Simulation summary

| crystal | system | functional | remark | C_Q (e²qQ/h) of ²H [MHz] | η$_{Q}$ |
|---|---|---|---|---|---|
| amorphous multicomponent oxide with In, Ga and Zn cations in a mole ratio of 2:3:1 | H atom (neighbours Ga at 1.62 Å (which has 3 O), In at 2.16 Å (5 O); nearest O at 2.69 and 2.78 Å) at an O vacancy holding two H (charge +2; as one H on metal and a hydroxyl; the missing O was bonded to 1 In, 2 Ga and 1 Zn; nearest metals Ga at 1.8 Å, Ga at 2.3 Å, In at 2.4 Å, Zn at 2.8 Å and Ga at 3.4 Å) | LAK on r²SCAN geometries | such values missed their lab check, which had only other elements; a learned potential made the glass | 0.064 | 0.38 |